First-principles data

formula & space group & case & method & remark & result \\
\hline
elementary step TiI4* + AlH3* → AlH3I* + TiI3* on the Al-terminated (110) surface of γ-TiAl & - & - & rev-vdW-DF2 & this method missed its lab check; an adsorbed state has a lower form, perhaps behind a barrier; only an estimate, as no saddle converged; further bonds break past the saddle & Ea relative to separately adsorbed reactants 0.02 eV \\
bare Ru(0001) & - & reaction Hf(NMe2)4 → Hf(NMe2)3* + NMe2* (Hf(NMe2)4 = tetrakis(dimethylamido)hafnium) at a full inhibitor layer of hexamethyldisilazane (bound by SiMe3(NHSiMe3) → Si2C6H18N* + ½ H2; 1.9 per nm²), 1.57 nm² cell, gas at 10 Pa & transition-state theory on optB88-vdW//r²SCAN+rVV10 & not checked against measurements; an unconfirmed saddle; the inhibitors move aside, over an unknown barrier; with estimated vibrations & log10 of the forward rate constant from the adsorbed state (s⁻¹) at 250 °C -2.8 \\
amorphous SiO2 with a surface Si-CH3 density of 4.1 nm⁻² & - & C atom (in a molecule with no bond to the surface; bonded to 2 C and 2 Co) of intact adsorbed dicobalt hexacarbonyl tert-butylacetylene, adsorbed at an areal density of 0.69/nm² & HSE06 ΔSCF on r²SCAN+rVV10 geometries & its lab check passed, but had no case like this; one small patch, and a learned potential made the glass & C 1s BE (vs. E_vac of the adsorbate-free surface, one-point calibration to experiment) 289.35 eV \\
an isolated pair of neutral K and Hf atoms & - & lowest electronic state found, relative to the separate atoms & scalar-relativistic r²SCAN & not checked against measurements & V(r = 0.7 Å) 584.6 eV; V(r = 0.8 Å) 355.9 eV; V(r = 0.9 Å) 221.5 eV \\
a free-standing (-111) film of 2 cation layers cut from monoclinic (P21/c) ZrO2 & - & with 4 × (O replaced by 2 F) on each face per 44 Å² cell & r²SCAN+rVV10 & not checked against measurements; it may have no barrier to the lower form; only metastable & cation layer 1 effective coordination number (layers numbered from the higher-vacuum-level side) 6.7; cation layer 2 effective coordination number (layers numbered from the higher-vacuum-level side) 6.6 \\
o-hafnium dioxide & Pca21 & C substituting for O (C_O), charge +3, spin 1/2, on the O site with 4 Hf at a mean 2.18 Å, about C1 symmetry, nucleus: Hf with 6 O at 2.05 to 2.18 Å and 1 C at 2.35 Å, 2.35 Å from the atom with the most spin & HSE & the electron may be partly the host's own; the isotropic part lacks core polarization & ¹⁷⁷Hf isotropic hyperfine parameter a_iso 5.07 MHz; axial hyperfine constant b of hafnium-177 with A∥ = a + 2b 4.28 MHz \\
Pt(111) at a terrace loading of 0.9 F/nm² & - & etch step *PtF4 + *F → PtF5(g) (the Pt is an adatom, and takes F from the terrace), 1.07 nm² surface cell & RPBE//r²SCAN+rVV10 & not checked against measurements; its electronic state is in doubt; the initial surface has a lower form & E_rxn to the adsorbed product state -0.07 eV \\
β-Si3N4 & P63/m & interstitial O next to interstitial O, charge 0, on the N site with 3 Si at 1.73 to 1.74 Å & r²SCAN & such values missed their lab check & initial-state N 1s core-level binding energy shift relative to the pristine crystal for an atom 3.5 Å from the defect center -0.36 eV; initial-state N 1s core-level binding energy shift relative to the pristine crystal for an atom 3.6 Å from the defect center -0.20 eV; initial-state Si 2p core-level binding energy shift relative to the pristine crystal for an atom 3.6 Å from the defect center 0.22 eV; initial-state Si 2p core-level binding energy shift relative to the pristine crystal for an atom 4.0 Å from the defect center 0.57 eV; initial-state N 1s core-level binding energy shift relative to the pristine crystal for an atom 4.5 Å from the defect center 0.48 eV \\
Hf5Pd9P7 & Amm2 & r2SCAN cell and atomic positions, with b > c > a & r²SCAN & - & average Fermi velocity 2.58 ×10⁵ m/s \\
metal-insulator-metal stack (amorphous HfO2, TiN(001) electrodes, O excess of 5.2 atoms/nm²) & - & added O atom (bonded to 1 Ti at 1.80 Å and 2 Hf at 2.17 to 2.24 Å; 1.8 Å into the amorphous HfO2 from the electrode's outer plane) at interstitial O (1.8 Å into the amorphous HfO2 from the electrode's outer plane) in a stack & r²SCAN & one small model of the interface; the stack has a lower, rebuilt form; includes a wider rearrangement of the stack; atoms move off their sites & q_Bader(O) in the ground state -1.21 e; electron accumulation on the atom upon its core ionization, counted over bands within approx. 1 eV of the Fermi level 0.00 \\
O vacancy near the interface of orthorhombic Hf0.5Zr0.5O2(100) on amorphous Al2O3 & - & site in the amorphous Al2O3 film, 0.0 Å off interface 1, bonds to 2 aluminum, 1 hafnium and 1 zirconium & HISS & one site in one model; the same calculation in HSE06 missed its lab check & (+1/0) charge transition level above the VBM of orthorhombic Hf0.5Zr0.5O2 5.24 eV \\
L12 NbRh3 & - & r2SCAN-optimized geometry & LAK + Boltzmann transport with a constant relaxation time & the same calculation in r2SCAN missed its lab check on Hall coefficients for a constant mean free path & ordinary low-field Hall coefficient RH at 295 K (negative for electrons) 2.92 ×10⁻¹⁰ m³/C \\
amorphous oxide with a metal composition of In:Ga:Zn = 1:1:2 & - & In atom (neighbours O at 2.13, 2.17, 2.20, 2.33, 2.39, 2.46 and 2.57 Å; nearest metal Ga at 3.19 Å; 4.17 Å from the defect) at an O vacancy (charge +1; the missing O was bonded to 1 In, 1 Ga and 1 Zn; nearest metals Ga at 1.6 Å, In at 2.0 Å, Zn at 2.4 Å, Zn at 3.2 Å and Zn at 3.3 Å) & LAK on r²SCAN geometries & a learned potential made the glass; this form is never the stable one in HSE06 & site-projected s spin magnetisation (PAW sphere) 0.003 electrons; np↑ − np↓ within the atomic PAW sphere 0.000 electrons; d contribution to the atomic spin moment inside the PAW sphere 0.000 electrons \\
OH⁻ + Ge(OH)2 fragmentation channel in DEA to gaseous Ge(OH)3 & - & - & CCSD(T)//ωB97X-D3(BJ) & not checked against measurements & thermochemical threshold at 0 K 0.30 eV \\
an extra K atom in amorphous GeO2 & - & charge +1, mean over cells & r²SCAN & a learned potential made the glass & QTAIM charge of K at the start of migration 0.93 e; initial-state total magnetic moment for migration 0 μ_B; distance between K and the closest neighboring atom in the initial configuration for migration 2.88 angstrom; strain energy of the glass in the initial state of migration 0.24 eV \\
4H-carborundum & - & F–F defect pair (F_i–F_C), minimum-energy configuration at every charge state & HSE & not checked against measurements & lowest principal value of the elastic dipole tensor for q = +2, EF = E_VBM (positive = expansive) 6.0 eV; middle eigenvalue of the elastic dipole tensor, charge state +2, EF at the valence band maximum (positive for lattice expansion) 11.1 eV; maximum principal elastic dipole, charge +2, EF − E_VBM = 0 (positive for expansion) 27.5 eV \\
vacancy-compensated Sr-doped Pca2₁ ZrO2, Sr on 3.12% of cation sites and vacancies on 1.56% of O sites & - & (001) layer biaxially strained by +3%, one Zr31SrO63 quasirandom cell, no configurational averaging & DFT-LDA & not checked against measurements & orientationally averaged static dielectric constant, clamped cell 28.6; out-of-plane static dielectric constant at fixed strain 29.8; mean optical dielectric constant 5.42; εaa(0) at fixed strain, a being the long axis 23.5; static dielectric constant along b at fixed strain 32.4; static dielectric constant along the polar c axis at fixed strain 29.8 \\
Si–O bond cleavage in Si(OSiH3)F2-OSiH3 (SiO2 cluster model) by HF with HCl in aqueous solution & - & 3 additional explicit water molecules, 1 M preassociated etchant, associative pathway & ωB97M-V/C-PCM//B3LYP-D4 & this method missed its lab check & Gibbs free energy of activation ΔG‡ at 25 °C for the greatest climb from the reactants or any previously reached minimum 61.0 kJ/mol; log10 of the Eyring rate constant per bond (s⁻¹) at 25 °C and 1 M preassociated etchant 2.1 \\
Si(100)-(2×1):Cl with Cl–Si–Si–Cl dimers & - & Cl atom (in Cl2MoO2; bonded to Mo; one of 2 alike) of reacted MoO2Cl2 (turned into Cl3MoO2 (with Cl from the slab, on Si)), adsorbed at an areal density of 0.85/nm² & HSE06 ΔSCF on r²SCAN+rVV10 geometries & its lab check passed, but had no case like this; other products may be lower; less sure, as electrons probably drifted into a level that the hole pulls down & Cl 2p3/2 BE (vs. E_vac of the adsorbate-free surface, one-point calibration to experiment) 203.94 eV \\
α-Al2O3 & R-3c & interstitial H next to interstitial O, charge +1, C1 symmetry, local vibrational mode: the highest of 4, mainly a stretch of O-H & RPBE at r²SCAN's lattice & rough, as the stretch pulls hard on its neighbours & ω_harm (80-site cell, 1 k-point) 2053 cm^-1 \\
Al- and Ta-codoped o-Hf0.5Zr0.5O2 (Pca2₁), Al at 3.12% and Ta at 3.12% of the cation sublattice & - & σ = 0, single SQS configuration, Hf15Zr15AlTaO64 & r²SCAN+rVV10 & - & Ta effective coordination number 6.5; mean bond length of tantalum atoms 2.042 angstrom; O effective coordination number 3.4; mean bond length of oxygen atoms 2.125 angstrom \\
amorphous InGaZnO4 & - & Ga atom (bonded to 5 O; 2.79 Å from the defect) at an O vacancy holding one H (charge +1; as H on metal; the missing O was bonded to 1 In, 1 Ga and 1 Zn; nearest metals Ga at 2.0 Å, In at 2.3 Å, Zn at 2.5 Å, Ga at 2.8 Å and Ga at 3.2 Å) & HSE06 on r²SCAN geometries & such values missed their lab check; a learned potential made the glass & C_Q (e²qQ/h) of ⁷¹Ga 18.2 MHz \\
a regular As-As bond near the interface of Al2O3 on As-terminated In0.5Ga0.5As(001) & - & 1.2 Å into the In0.5Ga0.5As from interface 2, the lower As-terminated (001) face of In0.5Ga0.5As against Al2O3, total charge 0, reaction: As-As + H2 → As-H + H-As & r²SCAN + harmonic transition-state theory & one path at one site in one model; a higher saddle may be missing; more than one step, with one saddle converged; only H's modes are counted; no tunnelling; not checked against measurements & hydrogen/deuterium rate ratio of the forward reaction at 125 °C 1.9; hydrogen/deuterium rate ratio of the forward reaction at 400 °C 1.9; kH/kD for the reverse reaction at 125 °C 1.7; kH/kD for the reverse reaction at 400 °C 1.6 \\
gallium zinc oxide (amorphous, 2 Ga per 1 Zn) & - & O atom (bonded to 3 Ga; to 3 Ga and 1 Zn without the defect; 3.35 Å from the defect) at an O vacancy (charge +2; the missing O was bonded to 2 Ga and 1 Zn; nearest metals Zn at 2.6 Å, Ga at 2.9 Å, Ga at 3.0 Å, Ga at 3.1 Å and Ga at 3.2 Å) & r²SCAN & not checked against measurements; a learned potential made the glass; without the cell's charged background, about 0.2 eV higher per unit of positive charge; with the core hole its sign may differ & initial-state contribution to the O 1s binding energy shift from the average over O atoms in the defect-free film -0.10 eV; O 1s BE shift (initial state only, same atom, defective minus pristine) -0.10 eV \\
indium zinc oxide (amorphous, 1 In per 3 Zn) & - & O atom (bonded to 3 In and 2 Zn; to 2 In and 2 Zn without the defect; 2.93 Å from the defect) at an O vacancy (charge 0; the missing O was bonded to 1 In and 3 Zn; nearest metals Zn at 1.4 Å, Zn at 1.8 Å, In at 2.0 Å, Zn at 2.5 Å and Zn at 3.1 Å) & r²SCAN & such values missed their lab check; a learned potential made the glass; the structure isn't a minimum in HSE06 & ¹⁷O NMR quadrupolar coupling parameter C_Q 2.00 MHz; electric field gradient asymmetry parameter 0.53 \\
InAl7N8 & Cm & B interstitial defect (B_i), ordered alloy, chemical potentials referenced to the elemental phases & rev-vdW-DF2 with HSE06 band edges & a lower state may be missing; an unsure finite-size correction; not checked against measurements & defect formation energy E^f for a mid-gap Fermi level 3.17 eV; favored charge state for the Fermi level at the gap center 3 e \\
one iridium atom on an unsupported, defect-free monolayer of GaS & - & - & HSE06+rVV10 on r²SCAN+rVV10 geometries & not checked against measurements; a trap on the path costs more to leave & Eb for penetration through the sheet, from the landing site 0.40 eV \\
gaseous WCl5(NH2)⁻ & - & doublet, anion of: amidopentachlorotungsten & ωB97X-D3(BJ) & - & stockholder (Hirshfeld) charge on W 0.46 e; lowest Hirshfeld partial charge on any Cl atom -0.35 e; highest q_Hirshfeld among the Cl atoms -0.25 e; net Hirshfeld charge on the amido (NH2) group -0.08 e; Hirshfeld ρs(W) 0.79; lowest Hirshfeld spin population among the chlorine atoms 0.00 \\
elementary step CH3C(CH2)NC* + O* → CH3C(CH)NC* + OH* on Ni(111) & - & - & harmonic transition-state theory on rev-vdW-DF2 & this method missed its lab check on barriers & common logarithm of the rate constant of the forward reaction in s⁻¹ per site, at 200 °C and unit coverages 3.5; common logarithm of the rate constant of the forward reaction in s⁻¹ per site, at 300 °C and unit coverages 5.4; common logarithm of the rate constant of the forward reaction in s⁻¹ per site, at 400 °C and unit coverages 6.6; log10(k_rev/s⁻¹) at 300 °C, per site at unit coverages 5.1 \\
MoO2Br2 adsorbed on the Mo (321) facet & - & - & rev-vdW-DF2 & some starts fell apart, so it may be short-lived & shortest bond between an Mo atom of the adsorbate and an Mo atom of the surface 2.59 angstrom; shortest Br-Mo distance (adsorbate Br, surface Mo) 2.66 angstrom; shortest O-Mo distance (adsorbate O, surface Mo) 1.96 angstrom; maximum Mo-Br bond length within the adsorbate 2.70 angstrom; maximum Mo-O bond length within the adsorbate 2.08 angstrom \\
H in place of O at the 180° domain wall on (010) in polar orthorhombic (Pca21) HfO2 & - & with the tetragonal pattern kept and the polar layers in register, charge +1, defect at (0.25, 0.75, 0.25) of the non-polar parent's cell, 3-fold O site, one defect per 53 Å² of wall, wall moving with oxygen staying in its cation tetrahedron & r²SCAN+rVV10 & not checked against measurements & pristine-wall migration barrier for the same area of wall 0.264 eV \\
La on Hf's site in a stack of monoclinic HfO2(010) between Mo(110) electrodes with 5.6 more O per nm² & - & 10.6 Å from the electrode's outer plane at interface 2, in the monoclinic HfO2, at a site bonded to 7 O, 9.4×10¹³ per cm² & r²SCAN & one site in one model; not checked against measurements & E_form at the electrode EF vs. dhcp La and hcp Hf 1.23 eV \\